Simulation summary

Within DFT-HSE06, O₆Sr₂TiZr (space group Pmm2) (at 8 GPa) is found to have a computed band gap of 3.78 eV.

Al₃CdGaO₈Zn (space group R3m) was studied in DFT-PBEsol, where its formation energy equals -2.38 eV/atom.

Gd₂MnO₆Ru (space group Fm-3m) (lattice fixed to that of La₂RuMnO₆) was studied in DFT (LDA), where its mean distance to the nearest neighbour equals 2.045 Å and its mean distance from the Gd site to its 12 nearest neighbours equals 2.711 Å.

Within PBE+D3(BJ), S₅Se₃Sn₄ (space group Cm) (under uniaxial strain of +1.5% in the [010] direction) is found to have a mean electron effective mass of 0.34 m_e.